## initially bare Si(100), with buckled dimers (p(2×2)), after adding 10.2 Cl per nm², one impact of a neutral 25 eV Kr atom, incident along the normal, on a line that passes 1.55 Å from Cl 0.7 Å below the top and 1.81 Å from Cl 1.9 Å below the top, slab at 0 K, depths below the host's highest atom, negative above it
r2SCAN molecular dynamics results
remark: one trajectory, not a mean
slab KE at t = 1.3 fs: 0.00 eV
slab KE at t = 9.8 fs: 0.00 eV
slab KE at t = 18.4 fs: 0.01 eV
slab KE at t = 27.2 fs: 0.26 eV
slab KE at t = 34.7 fs: 1.59 eV
slab KE at t = 36.7 fs: 2.20 eV

## clean Ru(0001), one impact of a neutral 25 eV F atom, incidence along the surface normal, impact parameter 0.77 Å with respect to first-layer Ru and 1.30 Å with respect to Ru at 2.0 Å depth, surface temperature 0 K, depth counted downward from the top host atom
r2SCAN molecular dynamics results
remark: one trajectory, not a mean
slab KE at t = 0.5 fs: 0.00 eV
slab KE at t = 4.3 fs: 0.00 eV
slab KE at t = 8 fs: 0.00 eV
slab KE at t = 12.9 fs: 1.71 eV
slab KE at t = 18.4 fs: 7.72 eV
slab KE at t = 23.4 fs: 7.96 eV